DFT results

cubic BAs, bismuth substituting for boron (Bi$_\text{B}$), most favourable atomic arrangement for each defect charge by DFT (r2SCAN) (remark: not checked against measurements) → isotropic principal value of the elastic dipole (positive if it expands the crystal) (charge +1, Fermi level at the valence band top) 26.0 eV
zincblende GaSb, gallium-on-antimony antisite (Ga$_\text{Sb}$), most favourable atomic arrangement for each defect charge by DD-r2SCAN (remark: not checked against measurements) → isotropic principal value of the elastic dipole (positive if it expands the crystal) (charge -2, Fermi level at the valence band top) -3.0 eV
cubic GaP, silver substituting for gallium (Ag$_\text{Ga}$), most favourable atomic arrangement for each defect charge by hybrid DFT (HSE06) (remark: not checked against measurements) → isotropic principal value of the elastic dipole (positive if it expands the crystal) (charge -2, Fermi level at the valence band top) 2.9 eV